Computed values

| Crystal | Space group | Case | Functional | Remark | Result |
|---|---|---|---|---|---|
| titanium rhenium silicide (TiRe₂Si₂) | I4/mmm | - | r2SCAN | - | calculated band gap 0.1 eV |
| copper scandium oxide (CuSc₅O₈) | F4̄3m | (100) surface plane | r2SCAN | - | ionization potential 3.5 eV |
| BaSrAlTaO₆ | P6₃/mmc | - | r2SCAN | - | bulk modulus K 167 GPa |
| InBF₄ (indium(I) tetrafluoroborate) | Pnma | - | r2SCAN+rVV10 | - | ρ 3.78 g/cm3; energy relative to competing phases -93 meV/atom; cohesive energy Ec 4.78 eV/atom |
| Ni-Zn-Ga-Al compound Ni₃ZnGaAl | P4mm | - | r2SCAN | - | ρ 7.97 g/cm3; energy relative to competing phases 13 meV/atom; cohesive energy Ec 4.08 eV/atom; N(EF) 0.46 per eV per atom |
| Ga₄Sb₂O₉ | Pbam | N-on-O substitution (N_{O}) | r2SCAN, against HSE06's band edges | - | acceptor transition level relative to the valence band maximum 1.40 eV; depth of the deepest nitrogen defect level 1.40 eV |
| SnTe (tin telluride) | P6₃/mmc | (101̄4) surface plane | r2SCAN+rVV10 | - | surface energy 0.3 J/m^2 |
| rubidium copper oxide (RbCuO) | I4/mmm | - | r2SCAN | - | ρ 4.19 g/cm3; energy relative to competing phases -56 meV/atom; cohesive energy Ec 3.55 eV/atom |
| cesium carbide (CsC₅) | Cmmm | (001) surface plane, same facet, different termination | r2SCAN+rVV10 | - | surface energy 0.5 J/m^2 |
| Zr₂TeI₂ | R3̄m | - | optB86b-vdW | - | calculated band gap 0.2 eV |
| strontium samarium silicide (SrSm₃Si₄) | Cmcm | - | r2SCAN | 4f moments left out | total magnetic moment per atom 0.0 Bohr magnetons per atom |
| SrNi3In2 | P6/mmm | - | r2SCAN | - | formation energy per atom -0.2 eV/atom |